Computed values

## tetragonal Na₂Zn₇Al (space group P4̄m2, tetragonal)
r2SCAN results
density of states within about 0.2 eV of the Fermi level: 0.438 states/eV per atom